DFT results

La2ScCu3Ge4 (space group P-4m2)
functional: r²SCAN
cell volume per atom: 20 Å³ per atom

tetragonal RaLi$_4$N$_2$ (space group I4$_1$/amd, no. 141)
functional: r²SCAN
electron DOS effective mass: 0.26 mₑ
conduction band effective density of states N$_c$ at room temperature: 3.3e+18 cm^-3
energy separation to the next conduction band: 1.04 eV
hole mass: 2.5 mₑ
hole DOS effective mass: 5.6 mₑ
effective density of states in the valence band at room temperature: 3.4e+20 cm^-3

monoclinic zinc monoantimonide (space group P2$_1$/c, no. 14)
functional: HSE
computed electronic band gap: 0.5 eV
measured: ZnSb (orthorhombic, Pbca): band gap = 0.56 eV (0 K)

BaLaAg2 (space group P21/m)
functional: r²SCAN
cell volume per atom: 32 Å³ per atom

tetragonal Ga$_2$AuNiBa (space group P4/nmm, no. 129)
functional: r²SCAN
unscreened free-carrier plasma energy ħω_p: 4.38 eV
smallest principal Drude plasma energy ħω_p: 2.84 eV
energy of the lowest-lying plasmon: 11.50 eV
plasmonic figure of merit −ε′/ε″ at 633 nm: 0.67
solar absorptance at zero transmittance: 37 %
T$_{vis}$ of a 10 nm film: 34 %

tetragonal PuThS$_4$ (space group P4/mmm, no. 123)
functional: r²SCAN
per-atom electron population of the occupied S(3p) states: 4.5
occupied S 3p band centre relative to the VBM: -2.16 eV

TiRh3 (space group Pm-3m)
functional: r²SCAN
DOS(E$_F$): 0.83 per eV per atom

monoclinic Cu$_2$NiY$_8$ (space group C2/m, no. 12)
functional: r²SCAN
compression modulus: 53 GPa